Computed values

DFT-PBEsol predicts that Cu₂Ni [#164] has a D(E) averaged from about 0.2 eV below to about 0.2 eV above EF of 0.587 states/eV per atom and a mean carrier speed at the Fermi energy of 4.793 10⁵ m/s.

WC predicts that Yb₃PbC [#221] has a D(E) averaged from about 0.2 eV below to about 0.2 eV above EF of 4.181 states/eV per atom.

DFT-HSE06 predicts that Cs₂NbBr₂I₄ [#139] (remark: doubtful: a missing or small moment may come from starting with too little spin, or none) has a D(E) averaged from about 0.2 eV below to about 0.2 eV above EF of 0.446 states/eV per atom.

r2SCAN+rVV10 predicts that Pt₂RhAl₃ [#123] has a D(E) averaged from about 0.2 eV below to about 0.2 eV above EF of 0.369 states/eV per atom.

PBEsol+SOC predicts that LaCe₂SnO [#123] has a D(E) averaged from about 0.2 eV below to about 0.2 eV above EF of 2.267 states/eV per atom, a largest local spin magnetic moment μ_spin of 0.577 μ_B and a largest magnitude of the atomic orbital moment μL of 0.296 μ_B.

r2SCAN-L gives Co₆PtPd [#123] (uniaxial strain ε = +3.6% along [110]) a D(E) averaged from about 0.2 eV below to about 0.2 eV above EF of 1.010 states/eV per atom, a spin polarization near EF of -72.68 % and a largest local spin magnetic moment μ_spin of 1.863 μ_B.

DFT-r2SCAN gives Nb₂W₃Ni [#5] (at a pressure of 8 GPa) a D(E) averaged from about 0.2 eV below to about 0.2 eV above EF of 0.919 states/eV per atom.

DFT-PBEsol predicts that Zr₆ZnSb₂ [#189] (at a pressure of 2 GPa) has a D(E) averaged from about 0.2 eV below to about 0.2 eV above EF of 0.634 states/eV per atom.